NiCuYBaO₅ (P4mm, no. 99) | DFT-r2SCAN | lattice parameter a 3.837 angstrom | length of lattice vector c 7.419 angstrom
InPd₃ (Pm3̄m, no. 221) | DFT-r2SCAN | lattice parameter a 3.999 angstrom
Cu₃SbTe₄ (Pmn2₁, no. 31), Mo(Sb), site fraction 1/4 | DFT-r2SCAN | ΔE_sub 0.80 eV
Zr₂Ge₃SiN₈ (R3m, no. 160), Sb(Si), site fraction 1/4 | PET-OMat-S (machine-learned potential) | ΔE_sub 2.97 eV
MgSbSe₂I(100) (C2/m, no. 12), thickness t = 19.8 Å | DFT-r2SCAN | EA 4.46 eV
Ni₇Sc₃B₂ (C2/m, no. 12), Ag(Ni) (site 3 of 3), site fraction 1/21 | rMS-RPBEl | DOS within ~0.4 eV of EF 0.563 states/eV per atom
Si₄C₃Ge (Pmn2₁, no. 31), B(C) (site 1 of 3), site fraction 1/12 | PET-OMAD-S (machine-learned potential) | ΔE_sub 0.27 eV
Ti₃C₂As (P6₃/mmc, no. 194) | DFT (LDA) | DOS within ~0.4 eV of EF 0.439 states/eV per atom
ZnCaGe (P6₃/mmc, no. 194) | vdW-DF3-opt1 (remark: doubtful: it includes the strain energy of another functional's geometry) | ΔEf -0.59 eV/atom
Ga₅P₃Sb₂(100) (Imm2, no. 44), thickness t = 8.1 Å | r²SCAN+D3(BJ) | EA 3.98 eV
Sn₂Ga₃Au₈ (C2/m, no. 12), Ge(Ga) (8-fold site), site fraction 1/6 | DFT-HSE06 | ΔE_sub 0.67 eV
WTa₂B₂(100) (P4/mbm, no. 127), thickness t = 9.1 Å | vdW-DF3-opt1 (remark: doubtful: it includes the strain energy of another functional's geometry) | γ_surf 4.04 J/m²